SrCu3O4 (strontium copper oxide) [Cmmm, no. 65] by r2SCAN+U -> bulk modulus 99 GPa
HfZrTi10 intermetallic [P-6m2, no. 187] by DFT-r2SCAN -> bulk modulus 112 GPa
Rb3PdO2 [Pnnm] by DFT-r2SCAN -> bulk modulus 23 GPa
CuAlBr4 [P-42c] by DFT-r2SCAN -> bulk modulus 14 GPa
Sr6Sn2ON [Fm-3m, no. 225] by DFT-r2SCAN -> bulk modulus 48 GPa
Ba4ZrNb9O18 (barium zirconium niobium oxide) [I4/mmm, no. 139] by DFT-r2SCAN -> bulk modulus 191 GPa
Ti5In2Sn intermetallic [I4/mmm, no. 139] by DFT-r2SCAN -> bulk modulus 106 GPa
cubic PbTiO3 by r2SCAN+rVV10 -> bulk modulus 198 GPa [lab value: PbTiO3 (P4mm): bulk modulus = 81.56 GPa]
InGa2Sb3 (indium gallium antimonide) [Cc, no. 9] by r2SCAN+rVV10 -> bulk modulus 52 GPa
Sr3MgIn intermetallic [Cmcm, no. 63] by r2SCAN+rVV10 -> bulk modulus 21 GPa
NaInSn2 intermetallic [P212121, no. 19] by r2SCAN+rVV10 -> bulk modulus 37 GPa
zinc-blende InP [F-43m, no. 216] by DFT-r2SCAN -> bulk modulus 69 GPa [lab value: bulk modulus = 71.1 GPa (zincblende, ultrasonic)]